Computed values

compound, system, method, remark, d_min(Si_ads-Mo_surf) [Å], d_min(Cl_ads-Mo_surf) [Å], largest change in silicon-chlorine bond length on adsorption [Å]
"SiCl₂/Mo(110), clean surface", "coverage 0.89 per nm², intact", r2SCAN+rVV10, "at best metastable, as a reacted form is lower in r2SCAN+rVV10", 2.40, 2.62, 0.156